Simulation summary

Crystal & Symmetry & System & Functional & Remark & Highest phonon wavenumber at q = 0 (without LO–TO splitting) [cm^-1] \\
\hline
rhombohedral In₆NP₄As & No. 146 & - & GFN1-xTB (tight binding) & without LO-TO splitting & 380 \\
tetragonal Pt-Ti-Cu-Al compound PtTiCuAl & No. 131 & - & DFT-HSE06 & doubtful; without LO-TO splitting & 363 \\
orthorhombic Ba-Zn-Sn compound Ba₂Zn₃Sn & No. 25 & - & PET-OMat-S (machine-learned potential) & without LO-TO splitting & 169 \\
tetragonal In₄AsSb₃ & No. 115 & - & DFT-PBEsol & without LO-TO splitting & 194 \\
orthorhombic InGa₂N₂As & No. 44 & -0.75% (001) biaxial strain & DFT-r2SCAN & without LO-TO splitting & 550 \\
rhombohedral P₂O₃ & No. 160 & - & rev-vdW-DF2 & without LO-TO splitting & 924 \\
trigonal magnesium mercury zinc telluride (Mg₄HgZnTe₆) & No. 156 & - & DFT-r2SCAN & without LO-TO splitting & 280 \\
rhombohedral Mg₂Zn₃S₄Se & No. 160 & - & DFT-r2SCAN & without LO-TO splitting & 400 \\
orthorhombic scandium molybdenum nitride (ScMoN₃) & No. 40 & - & DFT-r2SCAN & without LO-TO splitting & 921 \\
cubic Mg-Pd-In compound MgPd₂In & No. 225 & - & PET-OMat-S (machine-learned potential) & without LO-TO splitting & 235 \\
monoclinic yttrium indium nitride (Y₅InN₆) & No. 10 & +2.4% (010) biaxial strain & DFT-PBEsol & without LO-TO splitting & 544 \\
TiWNbC3 & P3m1 & - & DFT-PBEsol & without LO-TO splitting & 672 \\
A15 Mo₃Ir & - & uniaxial strain ∥ [111]: +2% & DFT-PBEsol & without LO-TO splitting & 280 \\
trigonal calcium manganese oxide (CaMn₂O₈) & No. 164 & - & vdW-DF2 & without LO-TO splitting & 941 \\
rhombohedral indium aluminum nitride (In₂Al₃N₅) & No. 160 & external pressure of 5 GPa & DFT-PBEsol & without LO-TO splitting & 848 \\
Na4AuI2Cl & P2/m & - & DFT-PBEsol & without LO-TO splitting & 194 \\
Ba2Ag2SeTeF2 & P4mm & -1.5% biaxial strain in the (100) plane & DFT-r2SCAN & without LO-TO splitting & 260 \\
tetragonal In₄GeS₃ & No. 139 & - & PET-OMat-S (machine-learned potential) & without LO-TO splitting & 197 \\
orthorhombic Ta-W compound Ta₅W & No. 65 & - & DFT-r2SCAN & without LO-TO splitting & 180 \\
tetragonal Hf-Rh-Zn compound Hf₄RhZn & No. 123 & - & DFT-PBEsol & without LO-TO splitting & 174 \\
tetragonal Ti-Cu-Al compound TiCuAl₂ & No. 123 & - & DFT-r2SCAN & without LO-TO splitting & 387 \\
hexagonal zirconium selenide (Zr₂Se) & No. 194 & - & DFT (LDA) & without LO-TO splitting & 254 \\
tetragonal sodium tantalum selenide (Na₃TaSe₄) & No. 121 & external pressure of 1.5 GPa & DFT-PBEsol & without LO-TO splitting & 283 \\
orthorhombic ruthenium iridium oxide (RuIrO₄) & No. 65 & - & DFT-HSE06 & without LO-TO splitting & 737 \\
1T-SiTe₂ & - & +2.4% (0001) biaxial strain & r2SCAN+rVV10 & without LO-TO splitting & 332 \\
MgLu3Y2 & P4/mmm & on the lattice of MgLa3Y2 & DFT-PBEsol & without LO-TO splitting & 166 \\
tetragonal lanthanum copper antimonide (LaCuSb) & No. 109 & - & DFT-PBEsol & without LO-TO splitting & 224 \\
trigonal Ir-Ni-Cu compound IrNiCu & No. 156 & - & MACE-MPA-0 (machine-learned potential) & without LO-TO splitting & 239 \\
cubic barium tin manganese oxide (Ba₂SnMnO₆) & No. 225 & - & DFT-HSE06 & not the ground state; without LO-TO splitting & 742 \\
trigonal SrGe₂Se₃ & No. 164 & - & optB88-vdW & without LO-TO splitting & 183 \\
ZrSb2O6F2 & P-3m1 & - & rVV10 & without LO-TO splitting & 868 \\
tetragonal Sb₂Al₃As₅ & No. 119 & external pressure of 3 GPa & DFT-PBEsol & without LO-TO splitting & 391 \\